* cubic zinc-blende AlN with 8.33% of the cations substituted by Ca and 8.33% by Ge, fully relaxed Al40Ca4Ge4N48 supercell, one special quasi-random structure: r2SCAN+rVV10 effective coordination number of Al 3.9, mean bond length of Al 1.896 Å, effective coordination number of Ge 3.9, mean bond length of Ge 1.884 Å, effective coordination number of Ca 4.0, mean bond length of Ca 2.228 Å